Computed values

Crystal & Space group & Case & Theory & Remark & Overall reaction energy, normalised to the number of atoms removed [eV] \\
\hline
bulk AlF3 & R-3c & etch reaction AlF3(s) + 3 CF3COOH(g) → Al(CF3COO)3(g) + 3 HF(g) & rev-vdW-DF2//r2SCAN+rVV10 & only r2SCAN+rVV10 has a lab check's verdict & 2.95 \\